Simulation summary

crystal & case & theory & remark & result \\
\hline
amorphous In-Ga-Zn oxide (In:Ga:Zn = 1:3:6) & Zn atom (bonded to 4 O; 3.95 Å from the defect) at an O vacancy (charge 0; the missing O was bonded to 2 Ga and 1 Zn; nearest metals Ga at 1.3 Å, Ga at 1.7 Å, Zn at 2.3 Å, Ga at 3.1 Å and Zn at 3.1 Å) & LAK on r2SCAN geometries & such values missed their lab check; a learned potential made the glass & QCC C_Q for Zn-67 20.9 MHz \\
amorphous InGaZnO$_{4}$ & Zn atom (bonded to 4 O; 3.32 Å from the defect) at an O vacancy (charge +2; the missing O was bonded to 1 In and 3 Zn; nearest metals Zn at 2.0 Å, In at 2.2 Å, Zn at 2.4 Å, Zn at 2.7 Å and Zn at 3.3 Å) & HSE06 on r2SCAN geometries & such values missed their lab check; a learned potential made the glass; includes a lasting rearrangement of the glass; the sign means little, as η is near 1 & QCC C_Q for Zn-67 29.4 MHz \\
a-In–Ga–Zn–O with cation ratio In:Ga:Zn = 1:1:4 & Zn atom (with a share of the trapped electrons; neighbours O at 1.96, 1.99 and 2.04 Å; nearest metal Zn at 2.48 Å; 2.11 Å from the defect) at an O vacancy holding one H (charge -1; as H on metal; the missing O was bonded to 1 In, 1 Ga and 2 Zn; nearest metals Zn at 1.6 Å, In at 1.6 Å, Zn at 2.1 Å, Zn at 2.4 Å and Ga at 2.9 Å) & r2SCAN meta-GGA & such values missed their lab check; a learned potential made the glass; it may ionize in a larger cell; metals trap two of the electrons, and in HSE06 such forms are almost never as stable as charge +1 & QCC C_Q for Zn-67 27.0 MHz; EFG asymmetry parameter η 0.16 \\
a-In–Ga–Zn–O with cation ratio In:Ga:Zn = 4:2:3 & Zn atom (bonded to 4 O at 1.90 to 2.05 Å), undefected host, quenched structure no. 1 & r2SCAN with semicore states & such values missed their lab check; a learned potential made the glass & QCC C_Q for Zn-67 23.2 MHz \\
a-In–Ga–Zn–O with cation ratio In:Ga:Zn = 1:1:2 & Zn atom (bonded to 4 O; 3.26 Å from the defect) at an O vacancy (charge +2; the missing O was bonded to 2 In and 2 Zn; nearest metals In at 2.0 Å, Zn at 2.4 Å, In at 2.5 Å, Zn at 3.2 Å and Zn at 3.3 Å) & LAK on r2SCAN geometries & such values missed their lab check; a learned potential made the glass; includes a lasting rearrangement of the glass & QCC C_Q for Zn-67 -26.7 MHz \\
a-In-Zn-O (cation ratio In:Zn = 1:5) & Zn atom (bonded to 3 O; to 4 O without the defect; 2.76 Å from the defect) at an O vacancy holding one H (charge -1; as H on metal; the missing O was bonded to 4 Zn; nearest metals Zn at 1.8 Å, Zn at 1.9 Å, Zn at 2.2 Å, Zn at 2.8 Å and Zn at 3.4 Å) & LAK on r2SCAN geometries & such values missed their lab check; a learned potential made the glass; it may ionize in a larger cell; metals trap two of the electrons, and in HSE06 such forms are almost never as stable as charge +1 & QCC C_Q for Zn-67 51.0 MHz \\
a-In-Zn-O (cation ratio In:Zn = 1:2) & Zn atom (bonded to 4 O; 3.39 Å from the defect) at interstitial H (charge -1; as H on metal; nearest metals Zn at 1.5 Å, In at 2.2 Å, Zn at 2.5 Å, In at 2.6 Å and Zn at 2.8 Å) & LAK on r2SCAN geometries & such values missed their lab check; a learned potential made the glass; usually not the lowest form at this charge; includes a lasting rearrangement of the glass & QCC C_Q for Zn-67 -16.6 MHz \\
amorphous In-Zn oxide (In:Zn = 1:3) & Zn atom (bonded to 4 O at 1.95 to 2.05 Å) (the lower in coupling of 2 such), defect-free, quenched sample 4 & r2SCAN meta-GGA & such values missed their lab check; a learned potential made the glass & QCC C_Q for Zn-67 12.0 MHz; EFG asymmetry parameter η 0.85 \\
amorphous In-Ga-Zn oxide (In:Ga:Zn = 3:1:2) & Zn atom (bonded to 4 O at 1.89 to 2.06 Å), defect-free, quenched sample 1 & r2SCAN with semicore states & such values missed their lab check; a learned potential made the glass & QCC C_Q for Zn-67 -14.4 MHz \\
a-In–Ga–Zn–O with cation ratio In:Ga:Zn = 2:2:1 & Zn atom (bonded to 4 O; to 3 O without the defect; 2.51 Å from the defect) at interstitial H (charge -1; as a hydroxyl; nearest metals In at 2.5 Å, Zn at 2.5 Å, In at 2.9 Å, Zn at 3.0 Å and In at 3.2 Å) & HSE06 on r2SCAN geometries & such values missed their lab check; a learned potential made the glass; metals trap two of the electrons, and in HSE06 such forms are almost never as stable as charge +1; includes a lasting rearrangement of the glass & QCC C_Q for Zn-67 -14.2 MHz \\
a-In-Zn-O (cation ratio In:Zn = 1:1) & Zn atom (bonded to 4 O; 2.88 Å from the defect) at interstitial H (charge -1; as a hydroxyl; nearest metals Zn at 2.4 Å, Zn at 2.6 Å, Zn at 2.7 Å, Zn at 2.7 Å and Zn at 2.9 Å) & HSE06 on r2SCAN geometries & such values missed their lab check; a learned potential made the glass; it may ionize in a larger cell; metals trap two of the electrons, and in HSE06 such forms are almost never as stable as charge +1; includes a lasting rearrangement of the glass & QCC C_Q for Zn-67 -16.7 MHz \\
a-Ga-Zn-O (cation ratio Ga:Zn = 1:1) & Zn atom (bonded to 4 O; 3.74 Å from the defect) at interstitial H (charge -1; as H on metal; nearest metals Zn at 1.7 Å, Zn at 1.9 Å, Zn at 2.3 Å, Zn at 2.8 Å and Zn at 3.0 Å) & LAK on r2SCAN geometries & such values missed their lab check; a learned potential made the glass; usually not the lowest form at this charge; includes a lasting rearrangement of the glass; the sign means little, as η is near 1 & QCC C_Q for Zn-67 -21.4 MHz \\
a-Ga-Zn-O (cation ratio Ga:Zn = 1:5) & Zn atom (bonded to 4 O; 3.61 Å from the defect) at interstitial H (charge -1; as H on metal; nearest metals Zn at 1.7 Å, Zn at 1.8 Å, Zn at 2.6 Å, Zn at 3.3 Å and Zn at 3.3 Å) & LAK on r2SCAN geometries & such values missed their lab check; a learned potential made the glass; usually not the lowest form at this charge & QCC C_Q for Zn-67 27.5 MHz \\